V₂Fe₃Ge₃ in P3̄1m / r²SCAN / density: 7.18 g/cm³ / cohesive energy: 4.46 eV/atom / states at Fermi level: 0.356 per eV per atom
ScAsTe₃ (101) in Pnma / r²SCAN+rVV10 / surface energy: 0.28 J/m2
MgCd₂In₂As₂Se₂S in Imm2, start: r²SCAN, carriers: electrons / G0W0@r²SCAN, with spin-orbit coupling where it matters, averaged at 300 K / mean electron mass by G0W0: 0.11 mₑ
CaSiTeO6 in P-31c, (10-12) surface / r²SCAN / surface energy: 1.10 J/m2
KLi7(O2)4 in P-3m1 / r²SCAN / volume: 9.0 Å³/atom
Au in Im-3m / r²SCAN / density: 18.56 g/cm³ / energy above competing phases: 20 meV/atom / cohesive energy: 3.40 eV/atom / states at Fermi level: 0.27 per eV per atom; vs expt.: Au (Fm-3m): density = 19.32 g/cm³ (cast), cohesive energy = 3.82 eV per atom (heat of atomization)
Zn2TeS in I-42d / HSE / computed band gap: 2.42 eV; vs expt.: ZnS0.5Te0.5 (alloy): band gap = 2.36 eV
GaGeSiP in R3m / r²SCAN / energy of formation: -0.20 eV/atom
ZrTi₂ (0001) in P6/mmm / r²SCAN / surface energy: 1.97 J/m2
TiPt₆Sn in Fm3̄m / r²SCAN / logarithmic mean energy of the phonons that couple in r2SCAN: 8.5 meV / product of λ and the phonons' mean square energy: 22 meV²
rocksalt strontium telluride in Fm3̄m, carriers: holes / a model fitted to full electron-phonon transport (PBEsol, on bands fitted to HSE06's, with spin-orbit coupling) / best power factor with holes, as a mean over directions, by a model fitted to full matrix elements: 5.5 μW/(cm K²)
KNaLiP₇ in Pbca / HSE / computed least direct gap: 2.83 eV